formula & symmetry & system & functional & theoretical smallest direct gap [eV] \\
\hline
CsRbZrCl6 & F-43m & +1.6% uniaxial strain along [110], other dimensions held & HSE06@PBE & 5.375 \\